Calculated properties

Calculations on neutral Mn on the Al site in yttrium manganese aluminum carbide YMn₂Al₂C in P4/mmm, no. 123 (24-atom cell, from the pure elements) with r2SCAN meta-GGA yield an E_f of 1.16 eV.
Calculations on the (100) surface of Ca2Cu3O5 in Cmmm (5.8 Å film) with DFT (PBEsol) yield an E_vac − E_F of 4.30 eV.
With PBEsol+DMFT, we obtain for a neutral Ru-on-Al antisite in La6RuNi4Al3Sn in P-6m2 (30-atom cell) a largest paramagnetic-state d-shell local moment at long times of 0.158 μ_B and a maximum equal-time d-shell moment of 1.524 μ_B.
Calculations on the neutral K interstitial in tantalum oxide Ta₂O₅ in Cmmm, no. 65 (28-atom cell) with HSE06 hybrid DFT yield a calculated widest band gap in the vicinity of the Fermi level of 3.549 eV and a calculated electronic gap between occupied and empty levels of 0.000 eV. When undoped Ta2O5 (phase not stated) is measured, the band gap is 3.85 eV (crystalline).
Calculations on the magnesium aluminum oxide MgAl₄O₇ in C2/c, no. 15 with DSH yield a calculated widest band gap in the vicinity of the Fermi level of 8.471 eV and a calculated electronic gap between occupied and empty levels of 8.471 eV.
With HSE06 hybrid DFT, we obtain for a (100) film of AgZn2GaS4 (about 11 Å thick ({110} on the underlying tetragonal axes)) a conduction band minimum below the vacuum level of 4.33 eV.
Calculations on a (112̄0)-oriented surface of C2 Cr1 Mo3 N2 in P3m1, no. 156 (5.6 Å film) with SevenNet-l3i5 (machine-learned potential) yield a surface energy of 2.45 J m-2.
Calculations on a Sb-for-Sn substitution in Chevrel-phase Mo₆SnSe₈ (1 in 4) with mBEEF (remark: doubtful: it includes the strain energy of another functional's geometry) yield a ΔE_sub of 0.81 eV.
With DFT (PBEsol), we obtain for a (1 1 0)-oriented surface of Rh-Pd-Al compound Rh₄PdAl₅ in P4/mmm, no. 123 (8.3 Å film) an E_vac − E_F of 4.87 eV.
Calculations on Si substituting for Ga in BaSrPd2Ga2 in P-3m1 (1 in 8) with HISS yield an electronic density of states near the Fermi level (within about 0.4 eV) of 0.593 states/eV per atom.
Calculations on the (100) surface of Nb5Au in Cmmm (4.6 Å film) with vdW-DF3-opt1 yield an E_vac − E_F of 4.49 eV.
Calculations on ordered Sn₀.₂₅Ge₀.₇₅S₀.₅Te₀.₁₂₅Se₀.₃₇₅ in Cm, no. 8 with r2SCAN meta-GGA yield a calculated band-gap energy of 0.15 eV.